Calculated properties

| Crystal | Case | Method | Remark | ΔE$_{rxn}$ (electronic) [eV] | Free energy change of the reaction at 200 °C, 1 bar of each gas [eV] | Free energy change of the reaction at 300 °C, 1 bar of each gas [eV] | Free energy change of the reaction at 400 °C, 1 bar of each gas [eV] |
|---|---|---|---|---|---|---|---|
| reaction Mo(PhEt)2(g) + 11 CH3OH(g) → Mo(s) + 11 CO(g) + 16 CH4(g) | PhEt: ethylbenzene | optB88-vdW//rev-vdW-DF2 | this method missed its lab check, putting depositions too far uphill | 0.03 | -11.71 | -13.80 | -15.88 |